the gas-phase oxidative addition Ir(acac)(cod) + CH3OH → IrH(CH3O)(acac)(cod), acac: acetylacetonate, cod: 1,5-cyclooctadiene by ωB97M-V//ωB97X-D3(BJ) (remark: this method missed its lab check on activation energies) -> ΔH‡ (298 K, singlet path, vs. separated reactants) 130.4 kJ/mol